DFT results

- ZnMe2 adsorbed on amorphous SiO2 with 4.1 OH per nm², coverage 0.69 per nm², intact: rev-vdW-DF2//r2SCAN+rVV10 (remark: the same calculation in r2SCAN+rVV10 missed its lab check; one small patch, and a learned potential made the glass; the surface is metastable, as it has a lower form) adsorption energy (negative if bound) -0.54 eV
- clean InP(001)-(2×4) with surface heterodimers, reaction CBr4(g) → CBr3* + Br* (dissociative adsorption; CBr3 goes to the In atom and Br to the P atom) at the two atoms of one dimer (bare In and bare P), in-plane supercell area 2.77 nm²: r2SCAN+rVV10 (remark: this method missed its lab check on barriers) activation barrier (from the adsorbed state) 0.66 eV, transition-state energy (relative to the separated reactants) -0.10 eV, reverse barrier 1.29 eV
- (Sr, Ta) co-doped rutile TiO₂ with 1 Sr and 2 Ta on Ti sites in 8 formula units, most stable ordering identified (Cm), optimized at zero stress, undistorted rutile axes labeled so that a ≤ b: DFT-LDA (remark: not checked against measurements) lattice constant a 4.775 Å, lattice constant b 4.775 Å, lattice constant c 3.041 Å, volume per formula unit 34.58 Å³, largest deviation of a cell angle from 90° 4.2 degrees
- aqueous [Ge(H3SiO4)2(OH)2], tetrahedral, singlet, ligand bound by 2 O, protonated at O ×6; ligand, in any protonation state: silicate: B3LYP-D4/C-PCM with no outer waters highest harmonic wavenumber 3811 cm-1
- amorphous-phase InGaZnO₄, O atom (of a hydroxyl; neighbours Zn at 1.99 Å (which has 4 O), In at 2.18 Å (6 O), Zn at 2.31 Å (5 O); H at 0.978 Å; 0.98 Å from the defect) at interstitial H (charge +1; as a hydroxyl; nearest metals Zn at 2.3 Å, In at 2.5 Å, Zn at 2.6 Å, Ga at 2.6 Å and Zn at 2.8 Å), broadening of 1 eV, energy axis shifted so the ZnO peak matches experiment: r2SCAN with a full core hole (remark: not checked against measurements; a learned potential made the glass) peak cross-section of the O K-edge absorption (1st of 3 peaks) 1.16 Mb, peak cross-section of the O K-edge absorption (2nd of 3 peaks) 1.01 Mb, peak cross-section of the O K-edge absorption (3rd of 3 peaks) 0.48 Mb
- Ru(0001), with a full layer of H in fcc hollows, C atom (in C11H24N3Zr, which has no bond to the surface; bonded to H, 2 C and Zr; one of 5 alike) of reacted ZrCp(NMe2)3 (turned into C11H24N3Zr (with H from the slab, with no bond to the surface)), coverage 0.99 per nm²: RPBE ΔSCF on r2SCAN+rVV10 geometries (remark: not checked against measurements; other products may be lower; the hole is probably overscreened in this small cell; a charge-transfer final state, so the main line may lie higher) core-level C 1s binding-energy shift (relative to C bonded to H, 2 C and Zr in gaseous ZrCp(NMe2)3, after adding the adsorbate-free surface's work function) 0.69 eV
- O_i at the (131) twin boundary in TiSi₂ (C54), coverage of 2.74 solute atoms per nm², with c the longest axis and a the shortest: r²SCAN shortest O-Si distance 1.78 Å, shortest O-Ti distance 2.07 Å, Bader charge of the O solute -1.70 e, expansion normal to the boundary, relative to the clean one 0.15 Å
- gaseous CF3NO, name: trifluoronitrosomethane: binary-encounter-Bethe (BEB) theory on Hartree-Fock orbitals with an ωB97M-V threshold (remark: not checked against measurements) total electron-impact ionization cross section at 100 eV 6.63 Å², total electron-impact ionization cross section at 200 eV 6.22 Å², total electron-impact ionization cross section at 500 eV 4.17 Å², total electron-impact ionization cross section at 1000 eV 2.67 Å²
- zincblende cobalt mononitride: RPBE//rev-vdW-DF2 (remark: not checked against measurements; has imaginary modes) energy of formation 0.27 eV/atom
- Si(111):H with one H on every atop site, band of the Si-Si stretch of Si bonded to three C and Si (mixed with the motion of the slab's own bonds; one mode per cell) at the reacting site after the step Si-H* + SiMe3(NMe2) → Si-SiMe3* + HNMe2, 1.2 nm² per periodic cell: GGA-PBEsol (remark: the product may have lower forms; less sure, as it couples to atoms that were held) harmonic wavenumber 411 cm-1
- the aqueous cleavage of the Ge-Si bond of GeH(SiH3)2-SiH3 (a cluster model of SiGe) by F⁻, 3 further explicit waters, etchant at 1 mol/L, direct path with no adduct: ωB97M-V/SMD//B3LYP-D4 (remark: this method missed its lab check; ωB97M-V's barriers for Ge and SiGe are far above those from measured etch rates) Gibbs energy barrier at 25 °C (largest rise from the reactants or any minimum reached first) 173.5 kJ/mol, log10 of the Eyring rate per bond in s⁻¹ (25 °C, 1 mol/L of etchant) -17.6, log10 of the second-order Eyring rate constant per bond in L mol⁻¹ s⁻¹ (25 °C, dilute limit) -17.6
- amorphous Al₂O₃ bearing 7.2 fluorine atoms per square nanometer, full inhibitor layer of aniline (bound by aniline → aniline*), 1.11 nm² slab cell, inhibitor loading 0.9 molecules/nm²: r2SCAN+rVV10 (remark: one more molecule would fit; one patch of a glass that a learned potential made; the slab has a lower form) highest occupied level of the slab (relative to vacuum) -6.90 eV, lowest unoccupied level of the slab (relative to vacuum) -3.14 eV
- a free-standing (-111) film of 5 cation layers cut from monoclinic (P21/c) HfO2, with 1 × (O replaced by 2 F) on each face per 44 Å² cell: r2SCAN+rVV10 (remark: not checked against measurements) surface stress along the cell's 6.69 Å edge (positive if tensile) 3.08 N/m, surface stress perpendicular to the cell's 6.69 Å edge (positive if tensile) 3.47 N/m, magnitude of the shear surface stress along the cell's 6.69 Å edge 0.42 N/m
- wurtzite GaN [P63mc], interstitial F next to interstitial F, charge -1, spin 1/2, about Cs symmetry, nucleus: Ga with 4 N at 1.90 to 1.97 Å, 1.9 Å from the atom with the most spin, mean of 2 alike: DD-PBE0 on HSE06 geometries net spin on the atom (in its Voronoi cell) -0.007 electrons
- TaN (tantalum nitride) [No. 225], [111] tensile deformation with full transverse and shear relaxation: GGA-PBEsol (remark: in r2SCAN the structure is unstable, or nearly so, even before it's strained) true tensile stress (at 15% tensile strain) 21.6 GPa, true tensile stress (at 17.5% tensile strain) 28.2 GPa, true tensile stress (at 20% tensile strain) 36.3 GPa, true tensile stress (at 22.5% tensile strain) 45.1 GPa, true tensile stress (at 25% tensile strain) 54.0 GPa, true tensile stress (at 27.5% tensile strain) 62.5 GPa
- vapor-phase ligand metathesis of TaF₅ with BCl₃ giving TaClF₄ and BCl₂F: transition-state theory with Eckart tunneling on CCSD(T)//ωB97X-D3(BJ) (remark: not checked against measurements; overstated, as the saddle lies below the reactants; its basis overbinds saddles with such heavy atoms, so the barrier is probably too low) log10 of the rate constant in cm³ molecule⁻¹ s⁻¹ (100 °C, high-pressure limit) -11.1, log10 of the rate constant in cm³ molecule⁻¹ s⁻¹ (200 °C, high-pressure limit) -11.9, log10 of the rate constant in cm³ molecule⁻¹ s⁻¹ (300 °C, high-pressure limit) -12.3, log10 of the rate constant in cm³ molecule⁻¹ s⁻¹ (400 °C, high-pressure limit) -12.6
- amorphous indium-gallium oxide (1:2 In:Ga), O atom (bonded to 2 In and 1 Ga; to 2 In and 2 Ga without the defect; 3.71 Å from the defect) at an O vacancy holding one H (charge -1; as H on metal; the missing O was bonded to 2 In and 1 Ga; nearest metals Ga at 1.5 Å, In at 2.0 Å, In at 2.4 Å, Ga at 3.0 Å and Ga at 3.4 Å): r²SCAN (remark: such values missed their lab check; a learned potential made the glass; metals trap two of the electrons, and in HSE06 such forms are almost never as stable as charge +1) quadrupole coupling C_Q of ¹⁷O 4.58 MHz, field-gradient asymmetry η 0.65
- B2 Ir2 Sr1 [No. 70], relaxed using the r2SCAN functional, a the shortest axis and c the longest: HSE mean Fermi velocity 5.17 ×10⁵ m/s
- amorphous Si₃N₄ surface with 4.3 NH₂ nm⁻² and 4.3 NH nm⁻², WOCl4 adsorbed, in-plane cell area 1.16 nm²: transition-state theory on r2SCAN+rVV10 (remark: not checked against measurements; includes a surface proton's move; one patch of a glass that a learned potential made; the slab has a lower form) Arrhenius activation energy of molecular desorption (250 °C) 1.87 eV, log10 of the prefactor of molecular desorption in s⁻¹ (250 °C) 18.5, log10 of the rate constant of molecular desorption in s⁻¹ (150 °C) -3.7, log10 of the rate constant of molecular desorption in s⁻¹ (250 °C) 0.5, log10 of the rate constant of molecular desorption in s⁻¹ (350 °C) 3.4, log10 of the rate constant of molecular desorption in s⁻¹ (450 °C) 5.5
- the reaction Ti(N(CH3)2)2CpN* → Ti(N(CH3)2)2(Cp)* + N* on N/Ti-terminated TiN(100): r2SCAN+rVV10//rev-vdW-DF2 (remark: this method puts whole depositions too far uphill) reaction energy (each species adsorbed separately) 1.68 eV
- B2 ruthenium aluminide, Sb dopant on a Ru site (SbRu): RPBE (remark: not checked against measurements) isotropic principal value of the elastic dipole (positive if it expands the crystal) 11.8 eV
- HN(CH₃)₂ on the (111) surface of nickel: rev-vdW-DF2 shortest bond from adsorbate N to surface Ni 2.05 Å, C-N bond length within the adsorbate 1.48 Å
- Pd3 S2 Tl2 [No. 166], r2SCAN-relaxed structure: GGA-PBEsol ballistic conductance per area (across the (0001) plane) 0.338 ×10¹⁵ S/m², ballistic conductance per area (across the (10-10) plane) 0.313 ×10¹⁵ S/m², ballistic conductance per area (across the (11-20) plane) 0.316 ×10¹⁵ S/m², ballistic conductance per area (across the (10-11) plane) 0.308 ×10¹⁵ S/m²
- an isolated pair of neutral Se and Sn atoms, lowest electronic state found, spin-unrestricted: scalar-relativistic Hartree-Fock (remark: unlike r2SCAN's) net number of unpaired spins (0.5 Å apart) 2, net number of unpaired spins (0.6 Å apart) 4
- aqueous equilibrium [MnF3(H2O)3]⁻ + F⁻ ⇌ [MnF4]²⁻ + 3 H2O: LC-ωPBE-D3(BJ)/SMD//B3LYP-D4 with no outer waters (remark: the same calculation in ωB97M-V/SMD missed its lab check; the method's mean absolute error on like measurements is 8.8 log units) log10 of the binding constant at 25 °C 13.5
- gaseous SO, name: sulfur monoxide: ωB97M-V//ωB97X-D3(BJ) S 3p share of the orbital emptied by vertical ionization 65 %, O 2p share of the orbital emptied by vertical ionization 34 %, root-mean-square radius of the orbital emptied by vertical ionization 1.3 Å
- MoO2(CH3C(O)CC(CH3)O)(acac) adsorbed on Mo(110), acac: acetylacetonate: rev-vdW-DF2 (remark: close to its periodic image, so may depend on the cell's size) shortest bond from adsorbate Mo to surface Mo 2.46 Å, shortest bond from adsorbate C to surface Mo 2.14 Å, shortest bond from adsorbate O to surface Mo 2.07 Å, longest C-C bond length within the adsorbate 1.52 Å, longest C-O bond length within the adsorbate 1.45 Å, longest Mo-O bond length within the adsorbate 2.21 Å
- two-atom system of uncharged Zr and Sn in free space, lowest state found, V(r)/(Z_1Z_2e²/4πε_0r): scalar-relativistic r2SCAN (remark: not checked against measurements) screening function (0.3 Å apart) 0.121, screening function (0.35 Å apart) 0.0973, screening function (0.4 Å apart) 0.0765, screening function (0.45 Å apart) 0.0612, screening function (0.5 Å apart) 0.0502, screening function (0.6 Å apart) 0.0348
- amorphous In-Zn oxide (In:Zn = 1:3), Zn atom (bonded to 4 O; to 5 O without the defect; 2.66 Å from the defect) at an O vacancy holding one H (charge -1; as H on metal; the missing O was bonded to 3 In and 1 Zn; nearest metals In at 1.7 Å, Zn at 2.0 Å, Zn at 2.2 Å, Zn at 2.7 Å and Zn at 3.0 Å): r²SCAN (remark: not checked against measurements; a learned potential made the glass; it may ionize in a larger cell; metals trap two of the electrons, and in HSE06 such forms are almost never as stable as charge +1; without the cell's charged background, about 0.2 eV higher per unit of positive charge; with the core hole its sign may differ) initial-state Zn 1s binding-energy shift (relative to its element's mean in the defect-free film) 0.22 eV, initial-state Zn 1s binding-energy shift (relative to the same atom without the defect) 0.28 eV
- 8-formula-unit CaTiO₃ perovskite supercell with 1 Zr substituted for Ti, fully relaxed: DFT-LDA (remark: not checked against measurements) energy relative to 0.875 perovskite CaTiO3 + 0.125 perovskite CaZrO3 44.4 meV per formula unit
- half-Heusler MgAuSn [F-43m]: r²SCAN (remark: not checked against measurements) electron-phonon coupling constant λ 0.315, transport electron-phonon coupling constant λ_tr 0.296, logarithmic average phonon energy ω_log 12.1 meV
- amorphous mixed oxide of indium, gallium and zinc in the atomic proportions 4:2:3, Zn atom (neighbours O at 1.87, 1.90, 1.96 and 2.28 Å; nearest metal Zn at 3.01 Å; 2.19 Å from the defect) at an O vacancy (charge +2; the missing O was bonded to 1 In, 1 Ga and 1 Zn; nearest metals Zn at 2.2 Å, In at 2.2 Å, Ga at 2.3 Å, Zn at 3.3 Å and In at 3.4 Å): HSE06 on r2SCAN geometries (remark: such values missed their lab check; a learned potential made the glass) quadrupole coupling C_Q of ⁶⁷Zn 42.5 MHz, field-gradient asymmetry η 0.53